| crystal | symmetry | theory | shear modulus [GPa] | Young's modulus [GPa] |
|---|---|---|---|---|
| NdMn2Ge2 | I4/mmm | r²SCAN | 56 | 136 |
| Hf3N4H | P4mm | r²SCAN | 165 | 402 |
| SrCaNi2H6 | P4/nmm | r²SCAN | 48 | 118 |
| LaZnSi | P-6m2 | GGA-PBEsol | 62 | 148 |
| CaNd2NS2 | P-3m1 | r²SCAN | 61 | 150 |
| CsCuO | I41/acd | r²SCAN+U | 11 | 28 |
| Na4GaVO4 | R-3m | r²SCAN+U | 20 | 54 |
| CrAlSi | I4mm | r²SCAN | 86 | 218 |
| PtSi2 | Pnnm | r²SCAN | 80 | 205 |
| CdZnSb4 | P212121 | r²SCAN+rVV10 | 20 | 52 |
| CoPtSi | Pnma | r²SCAN | 74 | 200 |
| Tb2MgCu6Al9 | P6/mmm | GGA-PBEsol | 74 | 180 |